Formula; Space group; System; Method; Remark; Surface energy [J/m2]; experiment
beta-tin Si; I41/amd; (001) surface, 4.6 Å film; revPBE; doubtful: it includes the strain energy of another functional's geometry; 0.87; Si (Fd-3m): surface energy 1.24 J/m²